Simulation summary

MnRh3Sb4 in #14 by r2SCAN+rVV10 => D_calc 9.12 g cm⁻³, energy relative to the most stable decomposition products 75 meV atom⁻¹, cohesive energy of the solid 4.45 eV atom⁻¹, density of states at the Fermi level 0.51 per eV per atom
SrMnTiN3 in #12 by DFT (r2SCAN) => D_calc 5.12 g cm⁻³, cohesive energy of the solid 5.27 eV atom⁻¹
InTi2S4 in #227 by DFT (r2SCAN) => D_calc 3.90 g cm⁻³, energy relative to the most stable decomposition products 71 meV atom⁻¹, cohesive energy of the solid 4.67 eV atom⁻¹, density of states at the Fermi level 0.09 per eV per atom
ZnSbCl7 in #2 by r2SCAN+rVV10 => D_calc 3.22 g cm⁻³, energy relative to the most stable decomposition products -1 meV atom⁻¹, cohesive energy of the solid 2.60 eV atom⁻¹
CoSbO4 in #13 by r2SCAN+U => D_calc 6.76 g cm⁻³, energy relative to the most stable decomposition products 59 meV atom⁻¹
AuMoN in P-3 by DFT (r2SCAN) => D_calc 13.15 g cm⁻³, energy relative to the most stable decomposition products 30 meV atom⁻¹, density of states at the Fermi level 0.27 per eV per atom
CaFeGe in #129 by DFT (r2SCAN) => D_calc 4.65 g cm⁻³, cohesive energy of the solid 3.95 eV atom⁻¹, density of states at the Fermi level 0.017 per eV per atom
tetragonal PdBi2 by DFT (r2SCAN) => D_calc 11.50 g cm⁻³, energy relative to the most stable decomposition products 63 meV atom⁻¹, cohesive energy of the solid 3.04 eV atom⁻¹, density of states at the Fermi level 0.43 per eV per atom [measured: density = 11.87 g/cm³ (β, X-ray density)]
La2Zn2BN3 in #44 by DFT (r2SCAN) => D_calc 5.83 g cm⁻³, energy relative to the most stable decomposition products 99 meV atom⁻¹, cohesive energy of the solid 5.02 eV atom⁻¹, density of states at the Fermi level 0.06 per eV per atom
Ta2WO7 in #2 by r2SCAN+rVV10 => D_calc 9.39 g cm⁻³, energy relative to the most stable decomposition products 55 meV atom⁻¹, cohesive energy of the solid 7.28 eV atom⁻¹
FeRuO4 in #109 by DFT (r2SCAN) => D_calc 5.92 g cm⁻³, cohesive energy of the solid 5.05 eV atom⁻¹
TaOsB in #51 by DFT (r2SCAN) => D_calc 17.25 g cm⁻³, energy relative to the most stable decomposition products 9 meV atom⁻¹, cohesive energy of the solid 8.02 eV atom⁻¹, density of states at the Fermi level 0.45 per eV per atom
MnWSiS6 in #23 by r2SCAN+rVV10 => D_calc 3.36 g cm⁻³, energy relative to the most stable decomposition products 188 meV atom⁻¹, cohesive energy of the solid 4.54 eV atom⁻¹
Fe2Be13B4 in R-3m by DFT (r2SCAN) => D_calc 3.21 g cm⁻³, cohesive energy of the solid 4.36 eV atom⁻¹, density of states at the Fermi level 0.079 per eV per atom
Rh5AuC4 in #12 by DFT (r2SCAN) => D_calc 10.25 g cm⁻³, energy relative to the most stable decomposition products 109 meV atom⁻¹, cohesive energy of the solid 6.00 eV atom⁻¹, density of states at the Fermi level 0.67 per eV per atom
Ti4VTe4 in #87 by r2SCAN+rVV10 => D_calc 6.57 g cm⁻³, energy relative to the most stable decomposition products 4 meV atom⁻¹, cohesive energy of the solid 4.59 eV atom⁻¹, density of states at the Fermi level 0.51 per eV per atom
chalcopyrite ZnGeSb2 by DFT (r2SCAN) => D_calc 5.57 g cm⁻³, energy relative to the most stable decomposition products 17 meV atom⁻¹, cohesive energy of the solid 2.67 eV atom⁻¹
AgGaPo2 in #156 by r2SCAN+rVV10 => D_calc 7.29 g cm⁻³, energy relative to the most stable decomposition products 145 meV atom⁻¹, cohesive energy of the solid 2.76 eV atom⁻¹, density of states at the Fermi level 0.30 per eV per atom
BaZnSb2O5 in #62 by DFT (r2SCAN) => D_calc 5.47 g cm⁻³, energy relative to the most stable decomposition products 70 meV atom⁻¹, cohesive energy of the solid 4.37 eV atom⁻¹
Sr4ZnO5 in #2 by DFT (r2SCAN) => D_calc 5.13 g cm⁻³, energy relative to the most stable decomposition products 129 meV atom⁻¹, cohesive energy of the solid 4.87 eV atom⁻¹
Mn2Si3O8 in P2221 by DFT (r2SCAN) => D_calc 2.98 g cm⁻³, energy relative to the most stable decomposition products 38 meV atom⁻¹, cohesive energy of the solid 5.98 eV atom⁻¹
Ba11Fe6O8(AsO4)8 in #5 by DFT (r2SCAN) => D_calc 4.89 g cm⁻³, energy relative to the most stable decomposition products 76 meV atom⁻¹, cohesive energy of the solid 5.09 eV atom⁻¹
In3B4 in #12 by DFT-PBEsol => D_calc 5.77 g cm⁻³, density of states at the Fermi level 0.15 per eV per atom
InHfTe3 in #12 by r2SCAN+rVV10 => D_calc 6.78 g cm⁻³, cohesive energy of the solid 4.02 eV atom⁻¹, density of states at the Fermi level 0.307 per eV per atom